{"compound": "cyclic CH2CH2CH2CH2CHCH adsorbed on the Co(0001) surface", "method": "detailed balance with unit sticking on rev-vdW-DF2", "remark": "this method missed its lab check on binding energies", "log10 of the desorption rate constant in s⁻¹ (200 °C)": 5.9, "log10 of the desorption rate constant in s⁻¹ (300 °C)": 7.9, "log10 of the desorption rate constant in s⁻¹ (400 °C)": 9.3}